Compound & Space group & Case & Functional & Remark & Result & experiment \\
\hline
Hg$_{3}$Cd$_{2}$SeTe$_{4}$ & #44 & (100) surface plane, 9.1 Å thick & MACE-MPA-0 (machine-learned potential) & - & specific surface energy 0.1 J m-2 & - \\
RbCsO$_{2}$ & #44 & (100) surface plane, 8.4 Å thick & PBEsol & - & specific surface energy 0.4 J m-2 & - \\
Al$_{5}$Ni$_{2}$ & #12 & (110) surface plane, 10.6 Å thick & PET-OMat-S (machine-learned potential) & - & specific surface energy 1.3 J m-2 & - \\
PdNiSi4 & R-3m & neutral C interstitial, 24-atom cell & PBEsol & - & D(E) averaged from about 0.4 eV below to about 0.4 eV above E$_{F}$ 0.293 states/eV per atom & - \\
hafnium silicate (HfSiO$_{4}$) & #216 & neutral V$_{Hf}$ defect, 24-atom host supercell, chemical potentials taken from the elemental phases & SevenNet-0 (machine-learned potential) & - & ΔE$_{f}$ 18.2 eV & - \\
ZrHf$_{4}$C$_{5}$ & #12 & neutral Hf$_{i}$ defect, 30-atom supercell & r2SCAN & - & displacement d$_{max}$ of the most displaced host atom 0.499 Å & - \\
ZnCdTe$_{2}$ & #8 & - & SevenNet-0+D3(BJ) (machine-learned potential) & - & atomic volume 31 Å3/atom & - \\
In2GaAlO6 & P-6m2 & neutral Al-on-In antisite, 30-atom cell & HSE06 & - & theoretical width of the largest electronic gap close to E$_{F}$ 3.439 eV; theoretical HOMO-LUMO energy gap ΔE$_{HL}$ 3.439 eV & - \\
Ti$_{2}$Zr$_{3}$Si$_{3}$ & #193 & neutral B$_{i}$ defect, 32-atom host supercell, chemical potentials taken from the elemental phases & PBEsol & - & ΔE$_{f}$ -0.7 eV & - \\
Al$_{7}$CuRu$_{8}$ & #139 & In$_{Al}$ defect (site 2 of 3), site fraction 1/14 & r2SCAN & - & D(E) averaged from about 0.4 eV below to about 0.4 eV above E$_{F}$ 0.806 states/eV per atom & - \\
omega-phase zirconium & - & (0001) surface plane, 8.3 Å thick & rVV10 & - & D(E) averaged from about 0.2 eV below to about 0.2 eV above E$_{F}$ 1.499 states/eV per atom & - \\
Ga$_{4}$TeSe$_{2}$S & #156 & Sb$_{Se}$ defect (site 1 of 2), site fraction 1/8 & PBEsol+D3(BJ) & doubtful & theoretical width of the largest electronic gap close to E$_{F}$ 0.379 eV & - \\
InScN$_{2}$ & #166 & - & PET-OMAD-S (machine-learned potential) & - & atomic volume 12 Å3/atom & - \\
Ir$_{2}$Co & #164 & (0001) surface plane, 6.4 Å thick & PBEsol & doubtful & D(E) averaged from about 0.2 eV below to about 0.2 eV above E$_{F}$ 1.642 states/eV per atom & - \\
KAlF4 & I-4m2 & (100) surface, 11.0 Å film & PW91 & - & E$_{vac}$ − E$_{VBM}$ 8.8 eV & - \\
Al$_{2}$NbTi$_{3}$C$_{2}$ & #156 & - & r2SCAN+SOC & - & D(E) averaged from about 0.4 eV below to about 0.4 eV above E$_{F}$ 0.350 states/eV per atom & - \\
orthorhombic zinc germanium nitride & - & (100) surface plane, 13.6 Å thick & PBEsol & - & specific surface energy 1.8 J m-2 & - \\
ScGa3O6 & R3 & - & PBE & - & conduction-band effective mass 0.31 mₑ & - \\
AlInCuO$_{4}$ & #160 & neutral Al$_{Cu}$ defect, 28-atom host supercell, chemical potentials taken from the elemental phases & SevenNet-l3i5 (machine-learned potential) & - & ΔE$_{f}$ -6.3 eV & - \\
Pt3Cd & Pm-3m & (111) surface, 6.9 Å film & r2SCAN & - & work function 5.1 eV & - \\
AlIn$_{2}$N$_{3}$ & #36 & (100) surface plane, 10.2 Å thick & HSE06@PBE & - & theoretical E$_{g}$ 1.9 eV & - \\
Co$_{2}$LaGeSi & #107 & (100) surface plane, 4.0 Å thick & PBE & - & D(E) averaged from about 0.2 eV below to about 0.2 eV above E$_{F}$ 0.911 states/eV per atom & - \\
fcc La & Fm-3m & (110) surface, 10.9 Å film & PBEsol & - & D(E) averaged from about 0.2 eV below to about 0.2 eV above E$_{F}$ 1.524 states/eV per atom & - \\
yttrium indium oxide (YInO$_{3}$) & #6 & - & revPBE & doubtful: it includes the strain energy of another functional's geometry & alloy formation enthalpy from the P21/m parent compounds Y$_{2}$O$_{3}$ and In$_{2}$O$_{3}$ 17.09 meV atom⁻¹ & - \\
α-scandium & - & (0001) surface plane, 10.3 Å thick & LDA & - & D(E) averaged from about 0.2 eV below to about 0.2 eV above E$_{F}$ 2.743 states/eV per atom & - \\
strontium titanate (SrTiO$_{3}$) & #127 & - & GW (G0W0 from PBE) & - & theoretical E$_{g}$ 3.3 eV & SrTiO3 (cubic perovskite, Pm-3m): band gap = 3.2 eV \\
magnesium metasilicate (MgSiO$_{3}$) & #12 & (100) surface plane, 6.2 Å thick & vdW-DF & doubtful: it includes the strain energy of another functional's geometry & specific surface energy 0.4 J m-2 & - \\
3R-MoS2 & R3m & sheet, 3 layers & LDA & - & conduction-band effective mass 0.73 mₑ & - \\
Au$_{2}$In$_{3}$CuNi$_{6}$ & #25 & - & r2SCAN & - & D(E) averaged from about 0.4 eV below to about 0.4 eV above E$_{F}$ 0.641 states/eV per atom & - \\
GaIn$_{2}$AlN$_{4}$ & #8 & - & PET-OMAD-S (machine-learned potential) & - & alloy formation enthalpy from the Pm parent compounds In$_{3}$GaN$_{4}$ and Al$_{3}$GaN$_{4}$ 39.02 meV atom⁻¹ & - \\
Zn$_{3}$BeS$_{3}$Se & #156 & (11$\bar{2}$0) surface plane, 5.6 Å thick & PBEsol & - & nearest-neighbor distance averaged over all atoms 2.208 Å; z$_{max}$ − z$_{min}$ of the slab's atomic positions 4.279 Å; shortest interatomic contact 2.041 Å & - \\
MnP-type nickel monosilicide & - & (001) surface plane, 5.6 Å thick & MACE-MPA-0 (machine-learned potential) & - & specific surface energy 1.8 J m-2 & - \\